At the DFT-HSE06 level, the (110) Ba₂MgSeO₆ surface (Fm3̄m, #225) (11.2 Å film) shows a theoretical smallest direct gap of 2.710 eV. At the DFT-r2SCAN level, Ta replacing Mo (TaMo) in W₆Mo (Fmmm, #69) (25% Ta) shows a density of states within about 0.4 eV of the Fermi level of 0.415 states/eV per atom. According to r²SCAN+D4, the (010) Ga₃Al₂N₂P₃ surface (Cm, #8) (3.6 Å film) has a theoretical smallest direct gap of 2.764 eV. According to vdW-DF2, Co replacing Ir (CoIr) in ZrTaIr₂ (P4/mmm, #123) (1 in 16) has a density of states within about 0.4 eV of the Fermi level of 0.765 states/eV per atom. At the DFT-PBEsol level, the (101) Ga₂Te₅ surface (I4/m, #87) (5.1 Å film) shows an ionization potential of 5.21 eV. At the DFT-PBEsol level, SrPtGa (P6̄m2, #187) shows a density of states within about 0.4 eV of the Fermi level of 0.615 states/eV per atom. At the DFT-r2SCAN level, the (001) Mg₂YPd surface (Cmcm, #63) (12.4 Å film) shows a surface energy of 1.00 J/m2. At the DFT-HSE06 level, the (110) surface of RuB (I41md) (5.0 Å film) (remark: doubtful: it includes the strain energy of another functional's geometry) shows a surface energy of 3.43 J/m2.